crystal; symmetry; theory; remark; enthalpy of mixing ΔH_mix from the Imm2 end members PbBiFeTiO6 and PbBiFeZrO6 [meV atom⁻¹]
Pb2Bi2Fe2ZrTiO12; C2; HSEsol; "not the ground state; doubtful: it includes the strain energy of another functional's geometry"; -1.442